DFT (PBEsol) gives Cd₄Se₃Te [#8] (shear strain of +3.38% between the [010] and [100] directions) (remark: doubtful: the gap is so narrow that the bands may be inverted) a directionally averaged hole effective mass (harmonic mean) of 0.096 m_0. RPBE predicts that Rb2Ca2Cl5Br [Cmmm] (on the lattice of Cs2Ca2Cl5Br) (remark: doubtful) has a directionally averaged hole effective mass (harmonic mean) of 1.724 m_0. Experimentally, unstrained BiMnNa (PbFCl type, P4/nmm) has an ordered moment of 4.58 μB (for Mn, extrapolated to 0 K). DFT (LDA) predicts that BiMnNa [#129] (biaxially strained by -0.75% in the (110) plane) has a directionally averaged hole effective mass (harmonic mean) of 0.287 m_0 and a maximum site-projected spin moment of 3.702 μ_B. r²SCAN+D4 gives Al4TeSeS2 [P3m1] a directionally averaged hole effective mass (harmonic mean) of 0.309 m_0. DFT (PBE) gives As₂KMg₂Na [#99] (biaxially strained by -1.5% in the (100) plane) (remark: doubtful) a directionally averaged hole effective mass (harmonic mean) of 0.299 m_0. DFT (PBEsol) predicts that AlInO₃ [#140] (remark: doubtful) has a directionally averaged hole effective mass (harmonic mean) of 2.285 m_0. DFT (r2SCAN) predicts that SSe₅Zn₆ [#146] has a directionally averaged hole effective mass (harmonic mean) of 0.364 m_0, a Voigt–Reuss–Hill shear modulus of 30.33 GPa, a modulus of elasticity (Hill average) of 79.05 GPa, an elastic stiffness coefficient c11 of 109.7 GPa and an elastic stiffness coefficient c12 of 50.53 GPa. RPBE+D3 gives AuCsO [#63] (remark: doubtful) a directionally averaged hole effective mass (harmonic mean) of 2.159 m_0. GFN1-xTB (tight binding) gives PtS₈SnZr₂ [#12] (biaxially strained by -1.2% in the (100) plane) (remark: doubtful: the gap is so narrow that the bands may be inverted) a directionally averaged hole effective mass (harmonic mean) of 0.751 m_0. DFT (PBE) predicts that Cd₃MgO₈Sn₂ [#6] (remark: doubtful) has a directionally averaged hole effective mass (harmonic mean) of 2.660 m_0. DFT (PBE) gives Ge₃Si₅ [#156] (biaxially strained by -1% in the (0001) plane) (remark: doubtful: the gap is so narrow that the bands may be inverted) a directionally averaged hole effective mass (harmonic mean) of 0.152 m_0. DFT (PBEsol) gives YInGa2N4 [I-4] a directionally averaged hole effective mass (harmonic mean) of 1.269 m_0. DFT (r2SCAN) gives HfO₈Sn₂Zr [#89] (remark: doubtful) a directionally averaged hole effective mass (harmonic mean) of 1.786 m_0. DFT (r2SCAN) predicts that MgCdZnO3 [Cm] (+1% biaxial strain in the (001) plane) (remark: doubtful) has a directionally averaged hole effective mass (harmonic mean) of 0.843 m_0. WC predicts that rock-salt SrSe [Fm-3m] has a directionally averaged hole effective mass (harmonic mean) of 0.396 m_0. DFT (LDA) gives Ga₂SeTe [#164] (remark: doubtful: the gap is so narrow that the bands may be inverted) a directionally averaged hole effective mass (harmonic mean) of 0.077 m_0.